First-principles data

crystal & space group & system & functional & remark & result \\
\hline
Mg2Ag & I4/mmm, no. 139 & - & r2SCAN meta-GGA & - & ρ 4.48 g/cm³; cohesive energy Ec 2.25 eV/atom; DOS at the Fermi level 0.25 per eV per atom \\
Y3O4Br & Cmcm, no. 63 & - & r2SCAN meta-GGA & - & ΔEf -3.63 eV/atom \\
SmNi2Si2 & I4/mmm, no. 139 & - & r2SCAN meta-GGA & 4f levels left out & calculated energy gap 0.00 eV \\
Ca2SmIr2 & C2/m & (001) surface & RPBE & - & adsorption energy of intact N2 (RPBE) -0.84 eV \\